We ran GGA-PBEsol on a (001)-oriented Ti2NbCN2 surface [Immm, #71] (film thickness 13.7 Å) and found that its surface energy is 2.7 J/m².
When SnBiSbTe4 [R3m, #160] is calculated with revTPSS (remark: doubtful: the gap is so narrow that the bands may be inverted), the mean electron effective mass is 0.11 electron masses.
When a neutral S vacancy defect (Vac_S) (site 4 of 5) in a sheet of Hf3S5Te (27-atom simulation cell, with respect to the elemental phases) is calculated with r2SCAN+rVV10 (remark: doubtful: it includes the strain energy of another functional's geometry), the formation energy is 4.6 eV.
We ran DFT-LDA on Na3Cl2Br [I4/mmm, #139] and found that its theoretical smallest direct gap is 4.378 eV.
We ran GGA-PBE on a (001)-oriented FeMoSi2 surface [P2_1, #4] (film thickness 4.7 Å) (remark: doubtful: it includes the strain energy of another functional's geometry) and found that its surface energy is 2.3 J/m².
We ran DFT-LDA on the (100) surface of PtNiAl2 [Pmn21] (8.2 Å film) and found that its density of states within about 0.2 eV of the Fermi level is 0.417 states/eV per atom.
We ran vdW-DF on YC6 [P6_3/mmc, #194] and found that its density of states within about 0.4 eV of the Fermi level is 0.220 states/eV per atom.
When LaLuO3 [P3m1] is calculated with GGA-PBE, the static dielectric constant is 24. Measurements on LaLuO3 (perovskite, Pnma) find a static permittivity of 22 (single crystal).
When a (0001)-oriented hexagonal close-packed iridium surface (film thickness 15.6 Å) is calculated with vdW-DF-C09, the work function is 5.3 eV. In the lab, Ir (fcc, Fm-3m) shows a work function of 5.27 eV (298 K).
When a (11-20)-oriented ScGaAlN3 surface [P3m1, #156] (film thickness 4.6 Å) is calculated with GGA-PBEsol (remark: doubtful: it includes the strain energy of another functional's geometry), the surface energy is 2.8 J/m².
When neutral antisite Zn on the Mg sublattice (Zn_Mg) (site 2 of 3) in Mg3CdZn2O6 [P3m1, #156] (calculated in a cell of 36 atoms) is calculated with r²SCAN, the mean outward shift of the defect site's first shell of neighbours is 0.012 Å and the largest shift of a host atom is 0.014 Å.
We ran revPBE+D3 on a sheet of Bi4SeS5 [Pm] (3 layers) (remark: doubtful) and found that its electron affinity is 5.0 eV.